Ti₄InAlC₂ (space group P-6m2, hexagonal), substitutional nitrogen on the carbon site, substitution level 1/8 by DFT-PBEsol -> density of states within about 0.4 eV of the Fermi level 0.373 states/eV per atom
LiTbPb (space group F-43m, cubic) by DFT-PBEsol -> volume 24.2 Å³/atom
InS (space group P63/mmc), sheet, 2 layers by HSE06@PBE -> calculated smallest direct gap 2.129 eV; vs experimental value: bulk InS (β, orthorhombic): smallest direct gap = 2.58 eV
Rb2CaHfSe4 (space group C2/m) by PET-MAD-S 1.6 (machine-learned potential) -> shear modulus (Hill average) 26.72 GPa, Young's modulus (Hill average) 65.52 GPa
Pb₃S₂Te (space group P-3m1, trigonal), substitutional selenium on the tellurium site, substitution level 1/4 by DFT-r2SCAN -> calculated widest gap near the Fermi level 0.556 eV, calculated gap between filled and empty levels 0.556 eV
rock-salt ScS (space group Fm-3m), (001) surface, 15.4 Å film by DFT-PBEsol -> mean distance to the nearest neighbour 2.510 Å, distance between the film's outermost nuclei 13.19 Å, shortest distance between two atoms 2.414 Å
Ni₂B (dinickel boride) (space group I4/mcm, tetragonal), neutral boron vacancy, 24-atom host supercell, B-rich regime by DFT-PBE (remark: doubtful: it includes the strain energy of another functional's geometry) -> formation energy 1.04 eV
SnBiSbTe₄ (space group R3m, rhombohedral), atomically thin sheet, 2 layers thick by HSE06@PBE -> calculated band gap 0.70 eV
Fe₃CoB₂ (space group Fmm2, orthorhombic), (1 1 0) surface plane, 5.3 Å thin film by PET-OMat-S (machine-learned potential) -> surface energy 2.72 J/m2
cadmoselite (cadmium(II) selenide), (10-10) surface plane, 11.4 Å thin film by PET-OMat-S (machine-learned potential) -> surface energy 0.23 J/m2
ordered Ga₀.₂Al₀.₈As (space group Imm2, orthorhombic), (0 1 0) surface plane, 10.1 Å thin film by DFT-PBEsol -> calculated smallest direct gap 1.368 eV
CdIn₂Se₃S (space group P1, triclinic) by MACE-MPA-0+D3(BJ) (machine-learned potential) -> transverse speed of sound in a polycrystal 1.683 km/s, elastic Debye temperature 184.7 K
C54 TiGe2 (space group Fddd), (010) surface, 13.0 Å film by DFT-PBE -> work function 4.50 eV
VMoAs₂ (space group P-3m1, trigonal) by DFT (LDA) -> density of states within about 0.2 eV of the Fermi level 0.601 states/eV per atom, mean Fermi velocity 3.136 10⁵ m/s
NiCuAl (space group P3m1, trigonal) by MACE-MPA-0 (machine-learned potential) -> formation energy -0.16 eV/atom
CoNiSi2 (space group Pmn21) by DFT-PBEsol -> density of states within about 0.2 eV of the Fermi level 0.338 states/eV per atom
TiTaRu₂ (space group Fm-3m, cubic), neutral interstitial hydrogen atom, cell size N_atoms = 32 by DFT-PBE (remark: doubtful) -> density of states within about 0.4 eV of the Fermi level 0.718 states/eV per atom
TiNb₂Co₄Al₅ (space group Pm, monoclinic) by DFT-PBEsol -> formation energy -0.30 eV/atom
ordered Ge₀.₅Si₀.₅O₂ (space group I4₁md, tetragonal), (1 1 0) surface plane, 8.6 Å thin film by DFT-PBEsol -> surface energy 1.10 J/m2
ordered Ga₀.₆Al₀.₄P (space group R3m, rhombohedral), (11-20) surface plane, 3.9 Å thin film by DFT-PBE -> surface energy 0.63 J/m2
W₂B (tungsten hemiboride) (space group I4/mcm, tetragonal), (1 0 1) surface plane, 9.0 Å thin film by PW91 -> work function 4.39 eV
CoNiGeSi (space group Pmm2, orthorhombic), (1 1 0) surface plane, 4.4 Å thin film by DFT-r2SCAN -> mean distance to the nearest neighbour 2.299 Å, distance between the film's outermost nuclei 2.365 Å, shortest distance between two atoms 2.220 Å
orthorhombic perovskite potassium niobium oxide by DFT-PBEsol -> calculated widest gap near the Fermi level 1.935 eV, calculated gap between filled and empty levels 1.935 eV
Al₆O (space group R-3m, rhombohedral) by MACE-MPA-0 (machine-learned potential) -> formation energy -0.45 eV/atom